At the r2SCAN+rVV10 level, Ba/Zr co-doped SrTiO3 perovskite (2 Ba replacing Sr and 2 Zr replacing Ti per 8 f.u.) (disorder modeled by one quasirandom supercell at zero stress) (remark: not checked against measurements) shows a ΔE vs. 0.75 SrTiO3 (perovskite) + 0.25 BaZrO3 (perovskite) of 129.9 meV per formula unit.